First-principles data

Task: estimate the r2SCAN+rVV10 result for Gd-doped tetragonal (P42/nmc) ZrO2 with Gd on 18.8% of cation sites and compensating vacancies on 4.69% of O sites (zero stress, one Zr26Gd6O61 special quasirandom structure (SQS)) (remark: the tetragonal cell is distorted, and is tetragonal only on average; nearer to cubic than to tetragonal).
Answer: effective coordination of Gd atoms 7.8, average bond length l_av of Gd 2.351 Å, effective coordination of Zr atoms 6.7, average bond length l_av of Zr 2.157 Å, effective coordination of O atoms 3.5 and average bond length l_av of O 2.184 Å

Task: estimate the r2SCAN+rVV10 result for tetragonal (P42/nmc) Hf0.5Zr0.5O2 with Gd on 12.5% of the cation sites and compensating vacancies on 3.12% of the O sites (clamped to the polar phase's (111) plane at +2% biaxial strain, in its own lowest orientation, one quasi-random Hf14Zr14Gd4O62 cell) (remark: the tetragonal cell is distorted, and is tetragonal only on average).
Answer: effective coordination of Gd atoms 7.4, average bond length l_av of Gd 2.360 Å, effective coordination of Hf atoms 6.4, average bond length l_av of Hf 2.129 Å, effective coordination of Zr atoms 6.6 and average bond length l_av of Zr 2.156 Å

Task: estimate the r2SCAN+rVV10 result for anatase TiO2 with 1 Gd for Ti and 1 F for O in 8 formula units (lowest arrangement found, stress-free, space group Cm) (remark: not checked against measurements).
Answer: Gd-site ECoN 5.7, largest deviation of Gd from its ideal lattice site 0.06 Å, largest deviation of O from its ideal lattice site 0.48 Å and largest deviation of F from its ideal lattice site 0.72 Å

Task: estimate the r2SCAN+rVV10 result for the polar Pca2₁ phase of Hf0.5Zr0.5O2 with 6.25 cat.% Gd and compensating vacancies on 1.56% of O sites (in-plane cell vectors of the polar phase's (111) plane scaled by +2% biaxial strain, own orientation of lowest energy, one special quasi-random Hf15Zr15Gd2O63 cell).
Answer: effective coordination of Gd atoms 6.4, average bond length l_av of Gd 2.312 Å, effective coordination of Hf atoms 6.6, average bond length l_av of Hf 2.141 Å, effective coordination of Zr atoms 6.5 and average bond length l_av of Zr 2.149 Å

Task: estimate the r2SCAN+rVV10 result for tetragonal (P42/nmc) ZrO2 with Gd on 6.25% of the cation sites and compensating vacancies on 1.56% of the O sites (clamped to the polar phase's (001) plane at -1% biaxial strain, in its own lowest orientation, one quasi-random Zr30Gd2O63 cell).
Answer: effective coordination of Gd atoms 7.7, average bond length l_av of Gd 2.339 Å, effective coordination of Zr atoms 6.7, average bond length l_av of Zr 2.152 Å, effective coordination of O atoms 3.4 and average bond length l_av of O 2.161 Å

Task: estimate the r2SCAN+rVV10 result for Gd–Ce co-doped polar o-phase Hf0.5Zr0.5O2 (Pca2_1) with Gd on 12.5% and Ce on 6.25% of cation sites, compensated by vacancies on 3.12% of O sites (zero stress, one Hf13Zr13Gd4Ce2O62 special quasirandom structure (SQS)) (remark: the polar phase is strongly distorted; a more distorted form of the stress-free polar phase is lower).
Answer: effective coordination of Gd atoms 7.2, average bond length l_av of Gd 2.341 Å, effective coordination of Hf atoms 6.6, average bond length l_av of Hf 2.133 Å, effective coordination of Zr atoms 6.4 and average bond length l_av of Zr 2.138 Å

Task: estimate the r2SCAN+rVV10 result for polar orthorhombic (Pca21) HfO2 with Gd on 12.5% of the cation sites and compensating vacancies on 3.12% of the O sites ((001) film at 0% biaxial strain, one quasi-random Hf28Gd4O62 cell).
Answer: effective coordination of Gd atoms 6.8, average bond length l_av of Gd 2.317 Å, effective coordination of Hf atoms 6.5, average bond length l_av of Hf 2.125 Å, effective coordination of O atoms 3.3 and average bond length l_av of O 2.138 Å

Q: What does r2SCAN+rVV10 give for gadolinium and tantalum co-doped o-HfO2 (Pbcn), dopant contents 3.12% Gd and 3.12% Ta of cation sites (zero stress, one Hf30GdTaO64 special quasirandom structure (SQS))?
A: The effective coordination of Gd atoms is 5.8, the average bond length l_av of Gd is 2.257 Å, the effective coordination of Hf atoms is 5.8, the average bond length l_av of Hf is 2.081 Å, the effective coordination of Ta atoms is 5.7 and the average bond length l_av of Ta is 1.990 Å.

Task: estimate the r2SCAN+rVV10 result for Hf0.5Zr0.5O2:Gd,Nb (12.5 and 12.5 cat%, respectively) in the monoclinic P21/c phase (zero stress, one Hf12Zr12Gd4Nb4O64 special quasirandom structure (SQS)).
Answer: effective coordination of Gd atoms 6.7, average bond length l_av of Gd 2.275 Å, effective coordination of Hf atoms 6.7, average bond length l_av of Hf 2.132 Å, effective coordination of Zr atoms 6.7 and average bond length l_av of Zr 2.142 Å

Q: What does r2SCAN+rVV10 give for Gd–Ge co-doped polar o-phase Hf0.5Zr0.5O2 (Pca2_1) with Gd on 12.5% and Ge on 6.25% of cation sites, compensated by vacancies on 3.12% of O sites (zero stress, one Hf13Zr13Gd4Ge2O62 special quasirandom structure (SQS))?
A: The effective coordination of Gd atoms is 6.8, the average bond length l_av of Gd is 2.322 Å, the effective coordination of Hf atoms is 6.5, the average bond length l_av of Hf is 2.125 Å, the effective coordination of Zr atoms is 6.3 and the average bond length l_av of Zr is 2.131 Å.

Q: What does r2SCAN+rVV10 give for t-phase (P42/nmc) HfO2 with Gd and Ti dopants on 6.25% and 3.12% of the cation sites and compensating vacancies on 1.56% of the O sublattice (zero stress, one Hf29Gd2TiO63 special quasirandom structure (SQS))?
A: The effective coordination of Gd atoms is 7.8, the average bond length l_av of Gd is 2.345 Å, the effective coordination of Hf atoms is 6.7, the average bond length l_av of Hf is 2.137 Å, the effective coordination of Ti atoms is 4.4 and the average bond length l_av of Ti is 1.886 Å.

Task: estimate the r2SCAN+rVV10 result for the polar Pca2₁ phase of HfO2 with 6.25 cat.% Gd and compensating vacancies on 1.56% of O sites ((001)-oriented film at 0% biaxial strain, single Hf30Gd2O63 special quasirandom structure).
Answer: effective coordination of Gd atoms 6.4, average bond length l_av of Gd 2.290 Å, effective coordination of Hf atoms 6.7, average bond length l_av of Hf 2.129 Å, effective coordination of O atoms 3.4 and average bond length l_av of O 2.134 Å

Q: What does r2SCAN+rVV10 give for gadolinium and cerium co-doped monoclinic HfO2 (P21/c) on 12.5% and 6.25% of cation sites respectively, with 3.12% of O sites vacant for charge compensation (zero stress, one Hf26Gd4Ce2O62 special quasirandom structure (SQS))?
A: The effective coordination of Gd atoms is 6.6, the average bond length l_av of Gd is 2.306 Å, the effective coordination of Hf atoms is 6.5, the average bond length l_av of Hf is 2.122 Å, the effective coordination of Ce atoms is 6.6 and the average bond length l_av of Ce is 2.270 Å.

Task: estimate the r2SCAN+rVV10 result for Gd–Ge co-doped polar o-phase HfO2 (Pca2_1) with Gd on 12.5% and Ge on 6.25% of cation sites, compensated by vacancies on 3.12% of O sites (zero stress, one Hf26Gd4Ge2O62 special quasirandom structure (SQS)).
Answer: effective coordination of Gd atoms 6.7, average bond length l_av of Gd 2.316 Å, effective coordination of Hf atoms 6.4, average bond length l_av of Hf 2.121 Å, effective coordination of Ge atoms 4.5 and average bond length l_av of Ge 1.826 Å

Q: What does r2SCAN+rVV10 give for t-phase (P42/nmc) ZrO2 with Gd and Ga dopants on 3.12% and 3.12% of the cation sites and compensating vacancies on 1.56% of the O sublattice (zero stress, one Zr30GdGaO63 special quasirandom structure (SQS))?
A: The effective coordination of Gd atoms is 7.8, the average bond length l_av of Gd is 2.347 Å, the effective coordination of Zr atoms is 6.6, the average bond length l_av of Zr is 2.151 Å, the effective coordination of Ga atoms is 4.0 and the average bond length l_av of Ga is 1.883 Å.

Q: What does r2SCAN+rVV10 give for polar orthorhombic (Pca21) ZrO2 with Gd on 12.5% of the cation sites and Nb on 12.5% of the cation sites (stress-free, one quasi-random Zr24Gd4Nb4O64 cell)?
A: The effective coordination of Gd atoms is 6.7, the average bond length l_av of Gd is 2.291 Å, the effective coordination of Zr atoms is 6.6, the average bond length l_av of Zr is 2.147 Å, the effective coordination of Nb atoms is 6.1 and the average bond length l_av of Nb is 2.029 Å.